Calculated properties

Ra2In2O5 (space group Ima2, orthorhombic), In vacancy, Wyckoff 4b, (x, y, z) = (0.25, 0.56, 0.02)
functional: r²SCAN with HSE06 band edges
remark: further charges may be stable
(+2/+1) level relative to the valence band maximum: 0.24 eV
(+2/+1) level's depth below the conduction band minimum: 1.65 eV
(+1/0) level relative to the valence band maximum: 0.49 eV
(+1/0) level's depth below the conduction band minimum: 1.40 eV
(0/-1) level relative to the valence band maximum: 1.22 eV
(0/-1) level's depth below the conduction band minimum: 0.67 eV

monoclinic ZrO2 (space group P21/c), Si on Zr's site next to Ti on Zr's site
functional: PBE0
(+1/0) level relative to the valence band maximum: 1.20 eV
(0/-1) level relative to the valence band maximum: 4.00 eV

MgZnO2 (space group P3m1), Cl on O's site, site 1a at 0 0 0.61
functional: HSE
(+1/0) level relative to the valence band maximum: 3.46 eV
(+1/0) level's depth below the conduction band minimum: 0.08 eV

Mg3WN4 (space group Pmn21), W vacancy
functional: r²SCAN with HSE06 band edges
remark: further charges may be stable
(-4/-5) level relative to the valence band maximum: 4.50 eV
(-4/-5) level's depth below the conduction band minimum: 0.33 eV

Ge5Si11 (space group Cm, monoclinic), P substitutional on Ge, site at 0.53 0 0.61, multiplicity 2, Wyckoff letter a
functional: HSE
(+1/0) level relative to the valence band maximum: 1.02 eV
(+1/0) level's depth below the conduction band minimum: 0.03 eV

Si2N2O (space group Cmc21, orthorhombic), Si vacancy
functional: HSE
remark: the host may rearrange around v_Si(-2); v_Si(-3) may not be converged; v_Si can rearrange into a lower defect
(-2/-3) level relative to the valence band maximum: 3.80 eV
(-2/-3) level's depth below the conduction band minimum: 2.81 eV

beta-Zn2P2O7 (space group C2/m), Cu on Zn's site
functional: r²SCAN with HSE06 band edges
(+1/0) level relative to the valence band maximum: 0.74 eV
(+1/0) level's depth below the conduction band minimum: 5.19 eV
(0/-1) level relative to the valence band maximum: 3.81 eV
(0/-1) level's depth below the conduction band minimum: 2.12 eV

B2AsP (space group P-4m2, tetragonal), C substitutional on P
functional: HSE
(0/-1) level relative to the valence band maximum: 0.06 eV
(0/-1) level's depth below the conduction band minimum: 1.75 eV